V4SnO2Se (P-6m2)
functional: GGA-PBEsol
E_f: -1.0 eV per atom

MgGeSb2 (I-42d)
functional: rev-vdW-DF2
remark: doubtful: it includes the strain energy of another functional's geometry
E_f: -0.1 eV per atom

Al3 Bi3 Ga1 P1 (Cm)
functional: GGA-PBEsol
E_f: 0.0 eV per atom

Mg1 Pb3 S2 Se2 (R3̄m)
functional: r²SCAN
E_f: -0.9 eV per atom

L10 ZnPt (P4/mmm)
functional: MACE-MPA-0 (machine-learned potential)
E_f: -0.6 eV per atom

As6 Ga5 In1 (P31m)
functional: GGA-PBEsol
E_f: -0.3 eV per atom

Ba3GeS3O2 (Cmm2)
functional: MACE-MPA-0 (machine-learned potential)
E_f: -1.9 eV per atom

C1 Hf1 N1 Zr1 (Pmma)
functional: HSE
remark: doubtful: it includes the strain energy of another functional's geometry
E_f: -1.3 eV per atom

Be1 Cd3 S1 Te3 (Cm)
functional: vdW-DF3-opt2
remark: doubtful: it includes the strain energy of another functional's geometry
E_f: -0.5 eV per atom

Al1 Fe1 O2 Sr6 (Fm3̄m)
functional: N12
E_f: -0.8 eV per atom

Ti2PdAl3 (R-3m)
functional: vdW-DF-cx
E_f: -0.5 eV per atom

Cr1 V1 (Pm3̄m)
functional: GGA-PBEsol
E_f: -0.1 eV per atom

Ir1 Pt3 Rh4 (R3̄m)
functional: GGA-PBEsol
E_f: 0.0 eV per atom

Li1 N1 O2 (Imm2)
functional: DFT-LDA
E_f: -1.2 eV per atom
observed: Li1 N1 O2 (phase not stated): formation enthalpy = -372.4 kJ/mol (298 K)

HfPt8 (I4/mmm)
functional: rev-vdW-DF2
remark: doubtful: it includes the strain energy of another functional's geometry
E_f: -0.6 eV per atom

Mn2 O6 Ti1 (P3̄1m)
functional: HSE
remark: not the ground state
E_f: -2.1 eV per atom

Ga1 In1 S1 Se1 (R3m)
functional: r2SCAN+D3(BJ)
E_f: -0.7 eV per atom

CaSnO₃ (calcium stannate) (R3̄)
functional: r²SCAN
E_f: -2.5 eV per atom

Ag3 Si1 (Pmm2)
functional: DFT-LDA
remark: doubtful: it includes the strain energy of another functional's geometry
E_f: 0.1 eV per atom

As4 Hg1 In4 Se1 (R3m)
functional: GAM
E_f: -0.1 eV per atom

Be1 Hg3 S2 Te2 (R3m)
functional: SCAN
remark: doubtful: it includes the strain energy of another functional's geometry
E_f: -0.2 eV per atom

As2 O1 S2 (Cmc2₁)
functional: BEEF-vdW
remark: doubtful: it relaxed to a cell whose proportions differ from the given one's by over 8%
E_f: -0.4 eV per atom

Cl4 Pb1 Tl2 (C2/m)
functional: SevenNet-0 (machine-learned potential)
remark: doubtful: it relaxed to a cell whose proportions differ from the given one's by over 8%
E_f: -1.2 eV per atom

Al2 As3 In2 Sb1 (Amm2)
functional: r²SCAN
E_f: -0.4 eV per atom